Simulation summary

r2SCAN0 predicts that Y2Mo3O12 (R-3c, rhombohedral) has a net spin moment of 0.00 Bohr magnetons per atom.